Calculated properties

- indium gallium telluride (InGaTe$_3$) (#36), +1.5% uniaxial strain along [100]: HSE06+D3(BJ) lowest optical phonon at the zone centre (negative if imaginary) 28.67 cm⁻¹
- Cs2Rb2OAt2 (I4/mmm): GGA-PBEsol lowest optical phonon at the zone centre (negative if imaginary) 27.32 cm⁻¹